amorphous InGaZnO4, In atom (with a share of the trapped electrons; neighbours O at 2.10, 2.12 and 2.15 Å; nearest metal Ga at 3.12 Å; 1.69 Å from the defect) at an O vacancy (charge 0; the missing O was bonded to 3 In and 1 Ga; nearest metals In at 1.7 Å, In at 2.2 Å, Ga at 2.2 Å, In at 2.3 Å and Ga at 3.5 Å); LAK ΔSCF on r2SCAN geometries (remark: not checked against measurements; a learned potential made the glass; it may ionize in a larger cell); In 3d BE shift vs. mean In BE of the defect-free film: -0.79 eV